| Crystal | Space group | Functional | Average electron effective mass [m_e] |
|---|---|---|---|
| Cs2SrUSe4 | P2/m | r2SCAN+rVV10 | 6.90 |
| C6H14N4O6 | P21/c | r2SCAN+rVV10 | 19.00 |
| KNaLiBr3 | P21/m | r2SCAN+rVV10 | 0.39 |
| Tl2PbNiF6 | Pmmn | r2SCAN+U | 0.86 |
| RbSrYCl6 | P-31c | r2SCAN+rVV10 | 6.40 |
| BiHg4S2Cl5 | P21 | r2SCAN+rVV10 | 0.56 |
| VSbO2Br | P21/m | r2SCAN+U | 1.20 |
| Ba7Hf(BO3)6 | R-3 | r2SCAN | 0.77 |